Computed values

Formula; System; Method; Spontaneous polarization Ps (half the switched charge along c) [μC/cm²]
wurtzite GaN with Gd on 33.3% of the cation sites; (0001) film at -3% biaxial strain, one quasi-random Ga32Gd16N48 cell, uniform polarization reversal through the layered hexagonal structure; DFT-LDA; 124.8
wurtzite-structure AlN with 6.25% anion-site occupancy by oxygen and 2.08% charge-compensating metal-site vacancies; (0001) film at +1% biaxial strain, Al47N45O3 cell, uniform polarization reversal through the layered hexagonal structure; DFT-LDA; 126.6
Al-substituted wurtzite Zn₀.₆₇Mg₀.₃₃O (cation-site fraction 12.5%) with compensating cation vacancies (cation-site fraction 6.25%); stress-free, one quasi-random Zn23Mg16Al6O48 cell, uniform polarization reversal through the layered hexagonal structure; r2SCAN meta-GGA; 80.3
Mg-doped wurtzite AlN with 18.8% cation substitution and compensating N vacancies on 6.25% of N sites; stress-free, one quasi-random Al39Mg9N45 cell, uniform polarization reversal through the layered hexagonal structure; DFT (PBEsol); 110.3
wurtzite-structure Al₀.₆₇Sc₀.₃₃N with 16.7% of its cation sites occupied by Y; (0001) film at -3% biaxial strain, one quasi-random Al24Sc16Y8N48 cell, uniform polarization reversal through the layered hexagonal structure; DFT-LDA; 109.0